Computed values

## fluorite-type CoSi$_{2}$ (#225), (111) surface plane, 15.4 Å thick film
PBE results
remark: doubtful: it includes the strain energy of another functional's geometry
surface energy σ: 1.5 J/m2

## Cu1 P2 (#14), (001) surface plane, 7.0 Å thick film
PBE+D3(BJ) results
remark: doubtful: it includes the strain energy of another functional's geometry
surface energy σ: 1.6 J/m2